crystal  method  remark  φ_Bn [eV]  φ_Bp [eV]
Pd₁₃Te₃ (100)/SrS (100)  r²SCAN+rVV10 with HSE06 band edges  this method failed a lab check: a barrier's change between two metals on one substrate  1.48  1.94